CdV3PbO9 (Cc)
functional: PBE+U
magnetic moment: 0.1 μB per atom

CoIrCuAl (I-4m2)
functional: r²SCAN
magnetic moment: 0.5 μB per atom

TiSi2C2Sn (P3m1), at a pressure of 8 GPa
functional: GGA-PBEsol
magnetic moment: 0.0 μB per atom

LiLa4MnO8 (Cmmm)
functional: r²SCAN
magnetic moment: 0.0 μB per atom